We ran optB88-vdW//r2SCAN+rVV10 on the reaction Ru(tmm)(CO)3 → RuC7H6O3* (in which its C bonds to the surface's O; Ru(tmm)(CO)3 = tricarbonyl(trimethylenemethane)ruthenium) on unpassivated a-HfO<sub>2</sub> slab without adsorbates (A = 1.19 nm² per cell) (remark: r2SCAN+rVV10 missed its lab check on barriers; one patch of a glass that a learned potential made; the adsorbed molecule has a nearly broken bond) and found that its surface reaction barrier starting from the adsorbed state is 0.30 eV.

When the reaction O-H* + Ru(C6H6)(chd) → O-Ru(chd)(C6H6·H)* (Ru(C6H6)(chd) = (benzene)(1,3-cyclohexadiene)ruthenium) on hydroxylated m-ZrO<sub>2</sub>(-111) with 4.5 bridging OH/nm² (cell footprint 1.33 nm², gas pressure set to 10 Pa) is calculated with transition-state theory on HSE06-D3(BJ)//r2SCAN+rVV10 (remark: r2SCAN+rVV10 missed its lab check on sticking probabilities; a higher saddle may lie on the way; a lower path may exist; with estimated vibrations), the decadic logarithm of the rate coefficient in s⁻¹ for reaction out of the adsorbed state at 250 °C is -10.5.

We ran rev-vdW-DF2//r2SCAN+rVV10 on the reaction Ru(tmm)(CO)3 → C7H5O3Ru* + H* (by C-H scission; Ru(tmm)(CO)3 = tricarbonyl(trimethylenemethane)ruthenium) at a full inhibitor layer of 1-hexene (bound by BuCHCH2 → C6H11* + ½ H2; 4.4 per nm²) on clean Ru(0001) (A = 1.57 nm² per cell) (remark: not checked against measurements; an unconfirmed saddle; the inhibitors move aside, over an unknown barrier) and found that its ΔE‡ relative to the separated reactants is 1.85 eV, its surface reaction barrier starting from the adsorbed state is 2.28 eV and its E<sub>TS</sub>(inhibited) − E<sub>TS</sub>(uninhibited), each at its best site is 4.88 eV.

When HfCl4 adsorbed on a full inhibitor layer of (3-aminopropyl)triethoxysilane (bound by APTES → SiC7H18NO2* + C2H5O*; 1.3 per nm²) on clean W(110) (A = 1.48 nm² per cell) is calculated with optB88-vdW//r2SCAN+rVV10 (remark: not checked against measurements; the adsorbed precursor has a lower state, perhaps behind a barrier; the reference layer relaxed to a lower form), the molecular adsorption energy (negative if bound) is -0.64 eV.

When the reaction Mo(NtBu)2(NMe2)* + H2 → MoH(NtBu)(NHtBu)(NMe2)* on β-Si3N4(0001) with 6.0 OH and 6.0 NH per nm², carrying the product of O-H* + Mo(NtBu)2(NMe2)2 → O-Mo(NtBu)2(NMe2)* + HNMe2 (A = 1.50 nm² per cell) is calculated with r2SCAN+rVV10 (remark: not checked against measurements; the precursor's own reaction is doubtful; the slab has a lower form), the reaction energy with the products still adsorbed, referenced to the separated reactants is 0.02 eV.

We ran transition-state theory on rev-vdW-DF2//r2SCAN+rVV10 on MoO2Cl2 adsorbed on a full inhibitor layer of pyridine (bound by pyridine → C5H4N* + H*; 2.0 per nm²) on a-MoO<sub>3</sub> with 4.1 OH/nm² (Mo native oxide model) (cell footprint 1.46 nm², gas pressure set to 10 Pa) (remark: not checked against measurements; a structure isn't fully relaxed; its electronic state is in doubt; one patch of a glass that a learned potential made; with estimated vibrations) and found that its log10 θ<sub>mol</sub>,eq (fractional, non-reactive) at 400 °C is -1.7.

When H2O adsorbed on a full inhibitor layer of butylphosphonic acid (bound by BuPO3H2 → PC4H10O3* + ½ H2; 5.6 per nm²) on pristine (100) surface of TiN (A = 1.78 nm² per cell) is calculated with r2SCAN+rVV10 (remark: this method missed its lab check on layers' densities and losses; its electronic state is in doubt), the molecular adsorption energy (negative if bound) is -0.15 eV.

When the reaction Ru(chd)(CO)2* + H2 → Ru(chd)(CO)(H2)* + CO on Ru(chd)(CO)<sub>3</sub>-dosed a-Al<sub>2</sub>O<sub>3</sub>, 7.2 OH/nm², i.e. Ru(chd)(CO)<sub>3</sub> → Ru(chd)(CO)<sub>2</sub>* + CO (cell footprint 1.11 nm², gas pressure set to 10 Pa) is calculated with transition-state theory on r2SCAN+rVV10 (remark: not checked against measurements; one patch of a glass that a learned potential made; the ligand could probably leave far faster unaided; the slab has a lower form), the log10(A / s⁻¹) for the reaction from the adsorbed state at 250 °C is 13.4 and the decadic logarithm of the rate coefficient in s⁻¹ for reaction out of the adsorbed state at 250 °C is -4.6.